Simulation summary

We ran TASK on Ca2Mg4Se3S3 (#10) (superlattice, 1/1 stacking) and found that its calculated bandgap energy is 3.94 eV.
We ran r2SCAN meta-GGA on BaSrZn2Si2 (#99) and found that its calculated bandgap energy is 0.00 eV.